Simulation summary

polar orthorhombic (Pca21) Hf0.5Zr0.5O2 with Sr on 9.38% of the cation sites and compensating vacancies on 4.69% of the O sites, stress-free, one quasi-random Zr15Hf14Sr3O61 cell, single domain, axis 1 the long one and 3 along the polarization as counted from fluorite / DFT (LDA) (remark: not checked against measurements) / elastic constant C44: 70 GPa / elastic constant C55: 61 GPa / elastic constant C66: 85 GPa
HfO2:La (Pca2₁, 6.25% cation-site substitution, 1.56% of O sites vacant for charge balance), ε_biax = +1%, (111) film, one Hf30La2O63 SQS, monodomain, axes: 1 long, 3 along P (P = 0 in fluorite) / DFT-PBEsol (remark: not checked against measurements) / elastic constant C44: 82 GPa / elastic constant C55: 71 GPa / elastic constant C66: 106 GPa
HfO2:La (Pca2₁, 12.5% cation-site substitution, 3.12% of O sites vacant for charge balance), ε_biax = 0%, (111) film, one Hf28La4O62 SQS, monodomain, axes: 1 long, 3 along P (P = 0 in fluorite) / DFT (r2SCAN) (remark: not checked against measurements) / elastic constant C44: 73 GPa / elastic constant C55: 52 GPa / elastic constant C66: 84 GPa
Sc,Nb-codoped polar orthorhombic HfO2 (Pca2₁) with 6.25% Sc and 6.25% Nb on the cation sites, cell and ions relaxed to zero stress, single Hf28Sc2Nb2O64 SQS cell, single-domain state, 1 along the long axis, 3 along P measured from the fluorite phase / r2SCAN+rVV10 (remark: not checked against measurements) / elastic constant C44: 96 GPa / elastic constant C55: 96 GPa / elastic constant C66: 138 GPa
polar orthorhombic (Pca21) ZrO2 with B on 12.5% of the cation sites and compensating vacancies on 3.12% of the O sites, stress-free, one quasi-random Zr28B4O62 cell, single domain, axis 1 the long one and 3 along the polarization as counted from fluorite / DFT-PBEsol (remark: not checked against measurements; the polar phase is strongly distorted) / elastic constant C44: 55 GPa / elastic constant C55: 56 GPa / elastic constant C66: 62 GPa
Y-doped polar orthorhombic (Pca2_1) Hf0.5Zr0.5O2 with Y on 6.25% of cation sites, compensating vacancies on 1.56% and uncompensated vacancies on 3.12% of the O sites, cell and ions relaxed to zero stress, single Hf15Zr15Y2O61 SQS cell, single-domain state, 1 along the long axis, 3 along P measured from the fluorite phase / DFT (r2SCAN) (remark: not checked against measurements) / elastic constant C44: 82 GPa / elastic constant C55: 73 GPa / elastic constant C66: 109 GPa
polar orthorhombic (Pca21) Hf0.5Zr0.5O2 with Si on 6.25% of the cation sites, (111) film at 0% biaxial strain, one quasi-random Hf15Zr15Si2O64 cell, single domain, axis 1 the long one and 3 along the polarization as counted from fluorite / DFT (r2SCAN) (remark: not checked against measurements) / elastic constant C44: 80 GPa / elastic constant C55: 1 GPa / elastic constant C66: 89 GPa
polar orthorhombic (Pca21) Hf0.5Zr0.5O2 with Ga on 6.25% of the cation sites, Sc on 6.25% of the cation sites and compensating vacancies on 3.12% of the O sites, stress-free, one quasi-random Hf14Zr14Ga2Sc2O62 cell, single domain, axis 1 the long one and 3 along the polarization as counted from fluorite / r2SCAN+rVV10 (remark: not checked against measurements; a more distorted form of the stress-free polar phase is lower) / elastic constant C44: 72 GPa / elastic constant C55: 63 GPa / elastic constant C66: 96 GPa
polar orthorhombic (Pca21) HfO2 with Ce on 25% of the cation sites, stress-free, one quasi-random Hf24Ce8O64 cell, single domain, axis 1 the long one and 3 along the polarization as counted from fluorite / DFT (LDA) (remark: not checked against measurements) / elastic constant C44: 79 GPa / elastic constant C55: 76 GPa / elastic constant C66: 105 GPa
Hf0.5Zr0.5O2:Al (Pca2₁, 6.25% cation-site substitution, 1.56% of O sites vacant for charge balance), ε_biax = +1%, (001) film, one Hf15Zr15Al2O63 SQS, monodomain, axes: 1 long, 3 along P (P = 0 in fluorite) / r2SCAN+rVV10 (remark: not checked against measurements) / elastic constant C44: 73 GPa / elastic constant C55: 54 GPa / elastic constant C66: 91 GPa
Y,Ta-codoped polar orthorhombic ZrO2 (Pca2₁) with 6.25% Y and 6.25% Ta on the cation sites, ε_biax = 0%, (001) film, one Zr28Y2Ta2O64 SQS, monodomain, axes: 1 long, 3 along P (P = 0 in fluorite) / DFT (r2SCAN) (remark: not checked against measurements) / elastic constant C44: 84 GPa / elastic constant C55: 80 GPa / elastic constant C66: 118 GPa
polar orthorhombic (Pca21) ZrO2 with Be on 3.12% of the cation sites and compensating vacancies on 1.56% of the O sites, stress-free, one quasi-random Zr31BeO63 cell, single domain, axis 1 the long one and 3 along the polarization as counted from fluorite / r2SCAN+rVV10 (remark: not checked against measurements) / elastic constant C44: 81 GPa / elastic constant C55: 77 GPa / elastic constant C66: 113 GPa
Y,Ta-codoped polar orthorhombic Hf0.5Zr0.5O2 (Pca2₁) with 6.25% Y and 6.25% Ta on the cation sites, cell and ions relaxed to zero stress, single Hf14Zr14Y2Ta2O64 SQS cell, single-domain state, 1 along the long axis, 3 along P measured from the fluorite phase / r2SCAN+rVV10 (remark: not checked against measurements) / elastic constant C44: 90 GPa / elastic constant C55: 91 GPa / elastic constant C66: 130 GPa
polar orthorhombic (Pca21) Hf0.5Zr0.5O2 with La on 12.5% of the cation sites and compensating vacancies on 3.12% of the O sites, stress-free, one quasi-random Hf14Zr14La4O62 cell, single domain, axis 1 the long one and 3 along the polarization as counted from fluorite / DFT (r2SCAN) (remark: not checked against measurements) / elastic constant C44: 68 GPa / elastic constant C55: 57 GPa / elastic constant C66: 77 GPa
HfO2:Mg (Pca2₁, 3.12% cation-site substitution, 1.56% of O sites vacant for charge balance), ε_biax = +1%, (001) film, one Hf31MgO63 SQS, monodomain, axes: 1 long, 3 along P (P = 0 in fluorite) / r2SCAN+rVV10 (remark: not checked against measurements) / elastic constant C44: 89 GPa / elastic constant C55: 82 GPa / elastic constant C66: 120 GPa
Sc,Ta-codoped polar orthorhombic ZrO2 (Pca2₁) with 12.5% Sc and 12.5% Ta on the cation sites, cell and ions relaxed to zero stress, single Zr24Sc4Ta4O64 SQS cell, single-domain state, 1 along the long axis, 3 along P measured from the fluorite phase / DFT (r2SCAN) (remark: not checked against measurements) / elastic constant C44: 84 GPa / elastic constant C55: 79 GPa / elastic constant C66: 118 GPa